Calculated properties

[r2SCAN] monoclinic Sr₄WN₄Cl₂ in P2₁/m, No. 11: r2SCAN band gap without spin-orbit coupling = 2.69 eV
[r2SCAN] trigonal Li₄AgCl₅ in P3m1, No. 156: r2SCAN band gap without spin-orbit coupling = 2.66 eV
[r2SCAN] triclinic C₁₇H₁₃FO₄S in P1̄, No. 2: r2SCAN band gap without spin-orbit coupling = 2.22 eV
[r2SCAN] tetragonal BaMgSbF in P4/nmm, No. 129: r2SCAN band gap without spin-orbit coupling = 1.57 eV
[r2SCAN] RbAgSrCl4 in P21/m: r2SCAN band gap without spin-orbit coupling = 3.79 eV
[r2SCAN] triclinic Sr₂(HF₂)(PF₆)F₂ in P1̄, No. 2: r2SCAN band gap without spin-orbit coupling = 7.55 eV
[r2SCAN] cubic RbLi₃Pa₄O₁₂ in Im3̄, No. 204: r2SCAN band gap without spin-orbit coupling = 3.53 eV
[r2SCAN] triclinic BiTiAsO₅ in P1̄, No. 2: r2SCAN band gap without spin-orbit coupling = 2.57 eV